Computed values

TaRuP in Pnma, orthorhombic
functional: r²SCAN
LSPR quality factor −ε′/ε″ (λ = 633 nm): 0.00
R(633 nm): 57 %
visible light transmission (VLT) at 10 nm film thickness: 15 %
polarization contrast in reflectance at 633 nm: 7 points

Ta3Si2N6 in P-3m1, trigonal
functional: r2SCAN+rVV10
LSPR quality factor −ε′/ε″ (λ = 633 nm): 0.85
R(633 nm): 63 %